{"compound": "bilayer MoS2 (0° twist, sliding from AbA BcB to AbA CaC)", "system": "strain: +2% biaxial, stacking order: bottom → top, anions: uppercase", "method": "optB86b-vdW", "remark": "the same calculation in r2SCAN+rVV10 missed its lab check; sensitive to the choice of valence shells", "width of a shear domain wall (Frenkel-Kontorova model) [nm]": 3.64}
{"compound": "free-standing pristine h-BN monolayer with one Cs adatom", "system": "transition state for permeation through the layer", "method": "r2SCAN+rVV10", "distance from the sheet's mid-plane [Å]": 0.11, "Bader charge of Cs [e]": 0.77, "Hirshfeld moment of Cs [μB]": 0.12, "net spin moment [μB]": 1, "shortest Cs-B distance [Å]": 2.43, "shortest Cs-N distance [Å]": 2.49}
{"compound": "SrTiO3–CaTiO3 perovskite superlattice with (111) orientation", "system": "bilayer period of 1 + 3 cation planes, mechanically free, symmetry P21", "method": "r2SCAN+rVV10", "remark": "not checked against measurements", "effective coordination number of Ca": 8, "largest displacement of Ca from its ideal site [Å]": 0.22, "mean bond length of Ti [Å]": 1.952, "shortest bond of Ti [Å]": 1.918, "effective coordination number of Ti": 6, "largest displacement of Ti from its ideal site [Å]": 0.06}
{"compound": "GaN", "system": "Si_N center, net spin moment: 1 μB for charge +4, 0 μB for charge +3, metastable defect configuration for charge +4", "method": "DFT (r2SCAN)", "remark": "it has rearranged away from the named sites; one charge is never the lowest (negative U); the same atoms are lower as another defect; an unsure charge correction; such values missed their lab check", "emission width at 0 K (electron capture at charge +4) [eV]": 0.37}